With r2SCAN, from the optical spectrum, we obtain for V6SiC3 (space group P21/m) an intraband plasma energy ħω_p of 2.64 eV.

With r2SCANh, of the electrons alone, at long wavelengths, we obtain for π-erbium borate a linear birefringence of 0.014 and an index of refraction of 1.798. In the lab, ErBO3 (phase not stated) shows a refractive index of 1.816 (at 589 nm, middle principal value).

With Boltzmann equation in r2SCAN, with Ca's mass set to 207.2, we obtain for CaPbTe2 (space group R-3m) (temperature: 300, mass of: Ca, mass: 207.2) a r2SCAN Boltzmann-transport lattice thermal conductivity κ_lat at 300 K, averaged over x, y and z, with the mass of one element artificially changed of 1.77 W m⁻¹ K⁻¹, a maximum directional κ_L at 300 K from the r2SCAN phonon Boltzmann transport equation with one element's mass modified of 1.85 W m⁻¹ K⁻¹, a minimum over directions of the lattice thermal conductivity κ_l at 300 K from r2SCAN Boltzmann transport with mass substitution on one element of 1.73 W m⁻¹ K⁻¹, a lattice thermal conductivity anisotropy κ_max/κ_min at 300 K with one element's mass changed (BTE, r2SCAN) of 1.07, a κ_lat (avg., isotopically pure, 300 K, r2SCAN-BTE, mass of one element modified) of 1.78 W m⁻¹ K⁻¹ and an average frequency-normalised phonon broadening at 300 K from Boltzmann transport in r2SCAN with a modified mass for one element of 3.32 %.

With DFT-r2SCAN, we obtain for Sc2OSe2 (space group Pnma, #62) a theoretical density of 4.68 g/cc, an E_hull (compound itself excluded from the hull) of 60 meV atom⁻¹ and a cohesion energy of 5.73 eV/atom.